We ran DFT-HSE06 on K2CuSb (Cmcm) and found that its theoretical minimum vertical gap between the valence and conduction bands is 1.98 eV and its theoretical energy gap including spin-orbit interaction is 1.75 eV.
We ran DFT-r2SCAN on the Ag2ZnIn2S5(30-2) surface (C2) and found that its surface formation energy is 0.50 J m⁻².